DFT results

Calculations on the reaction Ru(PhEt)(chd)* + O* → Ru(cyclo[C(CH2CH2)CHCHCHCHCH])(chd)* + OH* on Ru(10-15) (PhEt: ethylbenzene, chd: 1,3-cyclohexadiene) with rev-vdW-DF2 (remark: the barrier may be far too high, as the path may not begin at the reactant's lowest pose) yield a C-H bond length in the transition state (breaking bond) of 1.44 Å, a d(H–O) at the transition state for the incipient bond of 1.21 Å, a rigid-slab imaginary frequency at the first-order saddle point, given as a positive number of 1428 cm⁻¹, a net QTAIM charge on the adsorbate in the transition state of -1.52 e and a ZPE correction to E_a,fwd of -0.18 eV.